Simulation summary

Crystal	Symmetry	Method	Result
rhombohedral Pd6BP	R-3, no. 148	r²SCAN	absorption of a small sphere in water (400 to 700 nm) 19 μm²/μm³; absorption of a small sphere in water (700 to 1350 nm) 6.0 μm²/μm³
La2CoRhO6	C2/m	r2SCAN+U	nearest neighbours (Rh–O) 1.98 Å; nearest neighbours (Co–O) 2.05 Å; nearest neighbours (La–O) 2.35 Å
CsCl3	Pnma	r2SCAN+rVV10	electron density of states mass 17 m_e; effective density of conduction states at 300 K 1.8e+21 per cm³; distance to the next conduction band 0.00 eV; hole mass 3.2 m_e; hole density of states mass 4.9 m_e; effective density of valence states at 300 K 2.7e+20 per cm³
Mg4InSn5	P4/mmm	r²SCAN	interband ε2 (0.5 eV) 132; interband ε2 (0.75 eV) 55; interband ε2 (1 eV) 43; interband ε2 (1.25 eV) 36; interband ε2 (1.5 eV) 26; interband ε2 (2 eV) 26
orthorhombic Rb2S5	P212121, no. 19	r2SCAN+rVV10	hole mass (along a) 3.9 m_e; hole mass (along b) 4.9 m_e; hole mass (along c) 34 m_e
orthorhombic Hf3RhSi3	Cmcm, no. 63	r²SCAN	states at the Fermi level per eV per atom of its element (Hf 5d) 0.38; states at the Fermi level per eV per atom of its element (Rh 4d) 0.32; states at the Fermi level per eV per atom of its element (Si 3p) 0.063
NiPd2Cu	Fm-3m	r²SCAN	magnetisation 0.31 T; spin polarisation at Fermi level -77 %
Ni5IrZn6	Cmmm	r²SCAN	states at the Fermi level per eV per atom of its element (Ni 3d) 0.58; states at the Fermi level per eV per atom of its element (Ir 5d) 0.34; states at the Fermi level per eV per atom of its element (Zn 3d) 0.011
tetragonal Li3Pd4Ge	I4/mmm, no. 139	r²SCAN	resistivity times mean free path along worst axis 16.5 ×10⁻¹⁶ Ω m²
ZrNiRu2B	P4/mmm	r²SCAN	reflectance (450 nm) 52 %; reflectance (550 nm) 55 %; reflectance (633 nm) 51 %; reflectance (650 nm) 50 %
rhombohedral RbBr2Cl	R3m, no. 160	r2SCAN+rVV10 shifted to the HSE06 gap	refractive index at 589 nm (across c) 1.67; refractive index at 589 nm (along c) 2.77
tetragonal SrCuSi3	I4mm, no. 107	r²SCAN	quadrupole coupling size (Cu) 6.91 MHz; highest NQR line (Cu) 3.46 MHz